Simulation summary

Crystal	Space group	System	Method	Remark	Result
elemental silicon	Fd-3m, #227	Si-site Zn impurity at the 30-degree Shockley partial dislocation, Burgers vector 1/6⟨112⟩, line along ⟨110⟩, glide plane (111), core structure: glide set, with its core atoms paired along the line, one defect per 15.4 Å of line	HSE06 on r2SCAN geometries	the same calculation in r2SCAN missed its lab check	defect–dislocation binding energy at E_F = E_V + 0.16 eV, positive for attraction 1.23 eV; defect–dislocation binding energy at E_F = E_V + 1.11 eV, positive for attraction 0.47 eV
near-interfacial H_i defect in an a-Al2O3/a-Si3N4 stack	-	distance to interface 1 = 4.6 Å, in a-Al2O3, CN(O) = 1 at q = +1, CN(Al) = 1 at q = -1, E_F - E_VBM(a-Si3N4) = 0, μ referenced to H2 molecules	r2SCAN	one site in one model; the H stays a proton, with its electrons on the stack's own atoms; not checked against measurements	formation energy, charge state 0 1.71 eV
AlCl-covered Al-terminated NiAl(100)	-	A = 1.0 nm²	r2SCAN+rVV10//rev-vdW-DF2	not checked against measurements; at best metastable in rev-vdW-DF2; a forced packing, past saturation	average E_ads at 12.1 adsorbates/nm², negative for exothermic adsorption -1.96 eV
interstitial H in amorphous Sn-Zn oxide (Sn:Zn = 1:2)	-	-	HSE06 (relaxed in HSE06)	a learned potential made the glass; not checked against measurements; the RPA puts such levels lower in energy; some of its traps are shallow in r2SCAN, and may ionise in a larger cell	standard deviation over sites of the Fermi level at which charge states +1 and -1 have equal formation energy 0.25 eV; transition energy E(+1/-1), standard deviation over sites, after any downhill jump in each charge state 0.24 eV; site-to-site spread (1σ) in the (+1/-1) defect level with only the hydride included in charge state -1 0.25 eV
dissociation of adsorbed AlCl2 into adsorbed AlCl and Cl on Al/Co-terminated CoAl(110) with 5.5 preadsorbed P atoms per nm²	-	A = 0.91 nm²	harmonic transition-state theory on r2SCAN+rVV10//rev-vdW-DF2	the same calculation in rev-vdW-DF2 missed its lab check on clean surfaces' barriers; the energy of spin polarization is rev-vdW-DF2's; the saddle has no imaginary mode on a rigid slab; the surface itself rearranges; the slab's lower magnetic state isn't used	log10 of the backward rate constant in site⁻¹ s⁻¹ at 300 °C and unit coverages 10.1
α-Al2O3	R-3c	Hf on Al's site next to interstitial O, charge +2, spin 1/2, about C1 symmetry, nucleus: O with 3 Al at 1.86 to 2.01 Å and 1 Hf at 1.99 Å, 2.37 Å from the atom with the most spin	HSE06	-	¹⁷O hyperfine coupling (A_xx + A_yy + A_zz)/3 -3.32 MHz; ¹⁷O dipolar hyperfine coupling T (A∥ = a_iso + 2T) -5.31 MHz; ¹⁷O quadrupole coupling constant 2.40 MHz; η_Q 0.88; net spin within the atom's Voronoi cell 0.026 electrons; s contribution to the site's PAW-sphere spin magnetisation 0.001 electrons
V_Si near the Si2N2O/Si(001) interface	-	Δz = 9.0 Å into Si from interface 2, site with coordination 4 (all Si)	HSE06	one site in one model; the defect moves or rebonds away from this site; this method missed its lab check	A_iso(29Si) of the atom with the highest spin population, q = -1 -259.0 MHz
aqueous cleavage of the Ge-Ge bond of GeH2-Ge on an edge of a ten-atom cage cut from germanium and capped with H, as on a (100) face (a cluster model of germanium) by water	-	extra explicit H2O: 3, medium: pure water, mechanism: direct with no adduct	LC-ωPBE-D3(BJ)/SMD//B3LYP-D4	this method missed its lab check; the change with temperature is unreliable; rough, as its top isn't a saddle; ωB97M-V's barriers for Ge and SiGe are far above those from measured etch rates	common logarithm of the transition-state theory (TST) rate per bond per second in pure water at 80 °C -16.3; common logarithm of the transition-state theory (TST) rate per bond per second in pure water at 160 °C -12.4
(0001) face of ruthenium with 25% of its hcp hollows filled by oxygen in a 2×2 superstructure	-	surface Ru atom (bonded to 9 Ru, and to 2 C of the adsorbate; 1.2 Å below the adsorbate-free surface's top heavy atom) beside intact adsorbed CpH, surface concentration Γ = 0.99 nm⁻²	PBEsol ΔSCF on r2SCAN+rVV10 geometries	its lab check passed, but had no case like this; a bond of the surface opens	binding energy of the Ru 3d5/2 photoemission line (zero at the Fermi level, calibrated using one measured line) 279.85 eV; Ru 3d5/2 CLS relative to the substrate component -0.14 eV
fivefold site of ScF3(100)	-	ligand transfer F* + TiCl4 → Cl* + TiFCl3, which hands Cl to a top Sc atom (originally bonded to 5 F; already with 1 Cl in place of as many F), cell area 1.62 nm²	r2SCAN+rVV10	not checked against measurements	adsorption energy before reaction (negative if bound) -1.26 eV
gaseous V(NMe2)2	-	name: bis(dimethylamido)vanadium	G0W0@ωB97X-D3(BJ)//ωB97X-D3(BJ)	not checked against measurements	binding energy of occupied level 1 counted down from the HOMO, degenerate levels counted once 6.7 eV; binding energy of occupied level 2 counted down from the HOMO, degenerate levels counted once 7.1 eV; binding energy of occupied level 3 counted down from the HOMO, degenerate levels counted once 7.1 eV; binding energy of occupied level 4 counted down from the HOMO, degenerate levels counted once 7.8 eV; binding energy of occupied level 5 counted down from the HOMO, degenerate levels counted once 7.9 eV; binding energy of occupied level 6 counted down from the HOMO, degenerate levels counted once 8.2 eV
a-In-Ga-O (cation ratio In:Ga = 1:5)	-	Ga atom (bonded to 5 O at 1.86 to 1.98 Å) (the lower in coupling of 2 such), quenched, defect-free, sample ID 7	LAK on r2SCAN geometries	such values missed their lab check; a learned potential made the glass	C_Q (e²qQ/h) of ⁷¹Ga -16.3 MHz
reaction Ti(CH3)2Cp2* → Ti(cyclo[CCHCHCHCH])(CH3)2(Cp)* + H* on Si-terminated C54-TiSi2(111) precovered with 7.7 CH3 per nm²	-	A = 1.82 nm²	rev-vdW-DF2	this method missed its lab check on clean surfaces' barriers; the surface itself rearranges	barrier height from the adsorbed reactant to the transition state 2.70 eV; E_TS relative to the gas-phase reactant 2.13 eV
a-In-Zn-O (cation ratio In:Zn = 1:3)	-	O atom (bonded to 1 In and 3 Zn; 3.27 Å from the defect) at interstitial H (charge -1; as a hydroxyl; nearest metals Zn at 2.4 Å, Zn at 2.7 Å, Zn at 2.7 Å, In at 2.8 Å and In at 2.9 Å)	r2SCAN	such values missed their lab check; a learned potential made the glass; it may ionize in a larger cell; metals trap two of the electrons, and in HSE06 such forms are almost never as stable as charge +1; includes a lasting rearrangement of the glass	¹⁷O quadrupole coupling C_Q (eQV_zz/h) 2.26 MHz; asymmetry parameter η of the electric field gradient tensor 0.48
interstitial O near the interfaces of ZrO2 over SiO2 on Si(001)	-	0.2 Å into the amorphous SiO2 from interface 3, the second interface of SiO2 with ZrO2, bonded to 1 O + 2 Zr at charge 0, bonded to 2 Zr at charge -2	TASK	one site in one model; the defect moves or rebonds away from this site; not converged with the cell's size; its depth differs with its charge; the same calculation in HSE06 missed its lab check	effective Hubbard correlation energy U of the defect at charge -1 -0.30 eV
wurtzite gallium mononitride	P63mc, #186	cadmium–calcium defect pair (Cd_Ga–Ca_Ga), charge +1, spin 3/2, about C1 symmetry, nucleus: Cd with 4 N at 2.12 to 2.17 Å, part of the defect, 4.01 Å from the atom with the most spin	PBEsol on HSE06 geometries	a state with opposed spins is lower; the ground state is unsure; the isotropic part lacks core polarization	Fermi contact coupling constant of ¹¹¹Cd 92.2 MHz; axial part (A∥ − a_iso)/2 of the cadmium-111 hyperfine interaction 0.69 MHz
gas-phase reaction TiCl3(OSiMe3) → TiCl3 + OSiMe3	-	-	a collision-limit estimate on PBE0-D3(BJ)	not checked against measurements	upper bound on log10(k∞/s⁻¹) at 200 °C -30.7; upper bound on log10(k∞/s⁻¹) at 300 °C -21.9; upper bound on log10(k∞/s⁻¹) at 400 °C -15.8
clean Ir(111) surface	-	Ir atom (bonded to 5 C, and to 3 Ir of the surface) of intact adsorbed (1,3-cyclohexadiene)(methylcyclopentadienyl)iridium, surface concentration Γ = 0.98 nm⁻²	PBEsol ΔSCF on r2SCAN+rVV10 geometries	not checked against measurements; partly dissociated, with a bond stretched by over 18%; less sure for a transition metal in a compound	core-level Ir 4f7/2 binding-energy shift (relative to Ir bonded to 9 C in gaseous Ir(MeCp)(chd), after adding the adsorbate-free surface's work function) -0.14 eV
reaction MoH2(NH3)Cp2* → MoH2Cp2* + NH3* on Mo/N-terminated β-Mo2N(001)	-	-	RPBE//rev-vdW-DF2	this method puts whole depositions too far uphill; an adsorbate's ring lies on the surface, and has nearly left its metal; the program warned about an electronic state	surface reaction energy ΔE, each adsorbate in its own cell -1.20 eV
interstitial O near the interfaces of Hf0.5Zr0.5O2 over SiO2 on Si(001)	-	6.5 Å into the Si from interface 1, the upper (001) face of Si against SiO2, bonded to 2 Si at charge 0, Fermi level at the VBM of Si, against O2 molecules	HSE06	one site in one model; not converged with the cell's size; not checked against measurements	formation energy, charge state 0 -2.76 eV
gaseous ZnMe(O2CH)	-	name: (formato)(methyl)zinc	binary-encounter-Bethe (BEB) theory on Hartree-Fock orbitals with an ωB97M-V threshold	this method missed its lab check	total electron-impact ionization cross section at the peak 9.76 Å²
H diffusion along the Σ5 (001) twist grain boundary in fcc Rh	-	-	RPBE	the same calculation in r2SCAN missed its lab check	energy barrier for interstitial hydrogen migration parallel to [310] 0.23 eV; energy barrier for interstitial hydrogen migration parallel to [-130] 0.23 eV
baddeleyite-type hafnium dioxide	-	strontium–sulfur defect pair (Sr_Hf–S_O), q = +1, S = 1/2, 3-fold coordinated O site with a mean Hf–O distance of 2.08 Å, approximate C1 symmetry	PBEsol on HSE06 geometries	this charge is never the stable one	total spin-up minus spin-down population of the Hf atoms 0.03 electrons; total spin-up minus spin-down population of the O atoms 0.51 electrons; total spin-up minus spin-down population of the S atoms 0.44 electrons; total spin-up minus spin-down population of the Sr atoms 0.02 electrons
Hf replacing Si near the interface of (100)-oriented orthorhombic Hf0.5Zr0.5O2 on amorphous SiO2	-	interface 2, depth 6.0 Å into a-SiO2, 4 oxygen neighbors	HISS	one site in one model; shallow levels aren't counted	stable charge across the gap of orthorhombic Hf0.5Zr0.5O2 0.00 e
OH-terminated 4H-SiC(0001), one OH per outermost Si atom	-	ordered monolayer of the aminosilane C8H21NSi (O-H* + R-SiMe2(NMe2) → O-SiMe2R* + HNMe2, R = butyl), coverage 2.04 molecules nm⁻², 1 per surface cell	rev-vdW-DF2	on the hexagonally stacked one of this polytype's two terraces	number of gauche defects in the tails 0 per cell; mean number of surface anchoring bonds 1 per molecule; Si(molecule)–O(surface) bond length 1.68 Å
a-Ga-Zn-O (cation ratio Ga:Zn = 1:1)	-	Ga atom (bonded to 5 O; 3.46 Å from the defect) at an O vacancy (charge 0; the missing O was bonded to 2 Ga and 1 Zn; nearest metals Ga at 1.2 Å, Ga at 1.7 Å, Zn at 2.7 Å, Ga at 3.1 Å and Zn at 3.3 Å)	HSE06 on r2SCAN geometries	such values missed their lab check; a learned potential made the glass	C_Q (e²qQ/h) of ⁷¹Ga 10.3 MHz
alpha-quartz SiO2	P3221	Hf on Si's site next to Sn on Si's site, charge -1, spin 1/2, about C1 symmetry, nucleus: O with 2 Si at 1.61 to 1.62 Å, 3.14 Å from the atom with the most spin	r2SCAN on HSE06 geometries	a lower, rearranged state exists; in a test radical the isotropic part was over 25% off the all-electron value	¹⁷O hyperfine coupling (A_xx + A_yy + A_zz)/3 -45.3 MHz; ¹⁷O dipolar hyperfine coupling T (A∥ = a_iso + 2T) -4.50 MHz
a-Ga2O3	-	Ga atom (with a share of the trapped electrons; neighbours O at 1.85, 1.87 and 1.90 Å; nearest metal Ga at 2.44 Å; 3.36 Å from the defect) at interstitial H (charge -1; as a hydroxyl; nearest metals Ga at 2.4 Å, Ga at 2.6 Å, Ga at 3.0 Å, Ga at 3.4 Å and Ga at 3.4 Å)	HSE06 on r2SCAN geometries	such values missed their lab check; a learned potential made the glass; metals trap two of the electrons; includes a lasting rearrangement of the glass	C_Q (e²qQ/h) of ⁷¹Ga -24.0 MHz; asymmetry parameter η of the electric field gradient tensor 0.64
the reaction SiH2Cl2* → SiH2Cl* + Cl* on Si-terminated PtSi(011) (axes b < a < c) precovered with 3.8 CH3 per nm²	-	1.58 nm² cell	r2SCAN+rVV10//rev-vdW-DF2	not checked against measurements	surface reaction energy ΔE, each adsorbate in its own cell -1.65 eV
SiH3CH3 on Si-terminated NiSi2(111) with a preadsorbed CH3 density of 5.2 × 10¹⁴ cm⁻²	-	A = 1.15 nm²	optB88-vdW//rev-vdW-DF2	the same calculation in rev-vdW-DF2 missed its lab check on clean surfaces	adsorption energy ΔE_ads (exothermic negative) -0.37 eV; adsorption energy relative to that on the clean surface (positive = destabilized) -0.03 eV
gaseous AuMe	-	name: methylgold	binary-encounter-Bethe (BEB) theory on G0W0 levels//ωB97X-D3(BJ)	not checked against measurements	Maxwellian-averaged ionization rate coefficient at an electron temperature of 2 eV 3.9e-16 m³/s; Maxwellian-averaged ionization rate coefficient at an electron temperature of 3 eV 2.9e-15 m³/s; Maxwellian-averaged ionization rate coefficient at an electron temperature of 5 eV 1.7e-14 m³/s; Maxwellian-averaged ionization rate coefficient at an electron temperature of 10 eV 8.1e-14 m³/s
Mn diffusion along the coincidence interface of Cu(111) with bcc Ta(110)	-	matched at 14:10 surface cells, rotated by 10.2°, Ta strained by 3.1% and -2.7%	RPBE	the same calculation in r2SCAN missed its lab check; an idealized interface; may depend on the cell's width	Q = E_f + E_m along [-101] (E_f = 0 if no defect must form) 1.49 eV; Q = E_f + E_m along [1-21] (E_f = 0 if no defect must form) 1.49 eV; activation energy difference relative to bulk diffusion, along the easiest direction -0.16 eV; difference between grain-boundary and bulk activation energies plus segregation energy (lowest-barrier direction) -0.27 eV